First-principles data

Crystal & Symmetry & System & Theory & Remark & Result \\
\hline
KNaS$_2$Zn & #156 & - & PET-OMat-S (machine-learned potential) & - & lowest Γ-point phonon frequency excluding acoustic modes (imaginary reported as negative) -116.7 1/cm \\
CdCu$_2$Se$_3$SnTe & #8 & (010)-plane biaxial strain: -0.5% & r2SCAN0 & - & calculated minimum direct band gap 1.418 eV \\
CuSe$_3$SrY & #63 & - & r2SCAN & - & volume per atom 24.5 A^3/atom \\
Sr2CuO3 & Immm & -1% biaxial strain in the (010) plane & PBEsol & without LO-TO splitting & highest-frequency Γ mode without LO–TO splitting 507 1/cm \\
CdMg$_2$O$_4$Zn & #121 & - & r2SCAN+D3(BJ) & - & calculated minimum direct band gap 1.929 eV \\
GaMg$_2$Sn & #139 & - & PBEsol & - & product of resistivity and electron mean free path, averaged over directions 7.485 10⁻¹⁶ Ω m²; (ρλ)_ab 6.898 10⁻¹⁶ Ω m²; c-axis resistivity–mean free path product 9.023 10⁻¹⁶ Ω m²; ν$_{VRH}$ 0.367; polycrystalline longitudinal elastic wave velocity v$_l$ 3.802 km s⁻¹; speed of sound (shear waves, polycrystal) 1.742 km s⁻¹ \\
CsRb2AsF6 & R3 & on the lattice of CsRb2SbF6 & r2SCAN & without LO-TO splitting & highest-frequency Γ mode without LO–TO splitting 500 1/cm \\
Ba$_3$O$_9$Sc$_4$ & #148 & - & MACE-MPA-0 (machine-learned potential) & - & formation energy per atom -3.35 eV atom⁻¹ \\